GFN1-xTB (tight binding) gives Mo3S6Se2W (Pmm2, no. 25) (remark: doubtful: it relaxed to a cell whose proportions differ from the given one's by over 8%) a mh* (harmonic average over directions) of 1.091 mₑ, a modulus of rigidity (Hill average) of 26.99 GPa, a VRH Young's modulus of 69.18 GPa and an isotropic Poisson ratio (VRH) of 0.281. PW91 gives α-quartz O2Si (under uniaxial strain of +3% in the [0001] direction) (remark: doubtful) a mh* (harmonic average over directions) of 3.243 mₑ. r²SCAN+rVV10 predicts that HfGeSi2O8 (Pmm2) has a mh* (harmonic average over directions) of 2.797 mₑ. GGA-PBEsol predicts that the hafnium zirconium titanium oxide Hf2ZrTiO8 (Pm, no. 6) (under uniaxial strain of -1.2% in the [001] direction) (remark: doubtful) has a mh* (harmonic average over directions) of 1.395 mₑ. GGA-PBEsol gives the aluminum nitride AlN (P6_3/mmc, no. 194) (under uniaxial strain of +1.5% in the [11-20] direction) a mh* (harmonic average over directions) of 0.670 mₑ, an E_strained − E_unstrained of 3.063 meV per atom and a uniaxial stress σ (positive in tension) of 7.698 GPa. GGA-PBEsol gives B4N3P (Cm, no. 8) a mh* (harmonic average over directions) of 0.339 mₑ. DFT-LDA predicts that the indium gallium aluminum nitride InGaAlN3 (P3m1, no. 156) has a mh* (harmonic average over directions) of 0.587 mₑ. DFT-LDA gives 2H-I2Pb (-3.6% (0001) biaxial strain, out-of-plane dimension fixed) a mh* (harmonic average over directions) of 0.405 mₑ. GGA-PBE predicts that the lead magnesium oxide PbMgO2 (P4/nmm, no. 129) has a mh* (harmonic average over directions) of 0.780 mₑ, a modulus of rigidity (Hill average) of 23.57 GPa, a VRH Young's modulus of 58.55 GPa, an elastic modulus C11 of 177.3 GPa and an elastic modulus C12 of 3.64 GPa. GLLB-SC predicts that CaSb2O6 (P-31m) (on the lattice of PbSb2O6) has a mh* (harmonic average over directions) of 5.236 mₑ. GGA-PBE predicts that rock-salt BrRb (biaxially strained by -1.5% in the (110) plane) has a mh* (harmonic average over directions) of 1.548 mₑ, an E_strained − E_unstrained of 1.449 meV per atom and an average in-plane stress (σxx + σyy)/2 (tensile > 0) of -0.343 GPa. LDA (VWN) predicts that CuBiTeCl2 (Cmcm) has a mh* (harmonic average over directions) of 0.991 mₑ. AM05 gives MgMnTe2 (Cm) (remark: doubtful) a mh* (harmonic average over directions) of 0.614 mₑ. r²SCAN gives α-PbF2 (Pnma) a mh* (harmonic average over directions) of 1.764 mₑ. GGA-PBE gives β-TaNO (P21/c) (-0.75% uniaxial strain along [100]) a mh* (harmonic average over directions) of 1.260 mₑ. GLLB-SC predicts that the gallium aluminum oxide Ga3AlO6 (Cm, no. 8) (biaxially strained by +0.5% in the (100) plane) (remark: doubtful) has a mh* (harmonic average over directions) of 4.260 mₑ.